Simulation summary

Ga₂Al₃N₄P (space group I4̄m2), As-on-N substitution (As_N) (next to 4 Al), 12.5% As-doped | PBEsol | density of states within about 0.4 eV of the Fermi level 0.062 states/eV per atom
ScCoPdAl (space group F4̄3m), neutral vacancy on the Co sublattice (V_Co), 32-atom cell, μi = μi(pure element) | MS-B86bl (remark: doubtful: it includes the strain energy of another functional's geometry) | formation energy 0.78 eV